First-principles data

orthorhombic CsYCdTe$_{3}$ (Cmcm, orthorhombic) by r²SCAN+rVV10 => distance to the next valence band 0.05 eV
trigonal Cs$_{3}$At$_{2}$Br (P$\bar{3}$m1, trigonal) by r²SCAN+rVV10 => electron density of states mass 0.32 m_e, effective density of conduction states at 300 K 4.6e+18 per cm³, distance to the next conduction band 1.22 eV, hole mass 3.9 m_e, hole density of states mass 5.4 m_e, effective density of valence states at 300 K 3.1e+20 per cm³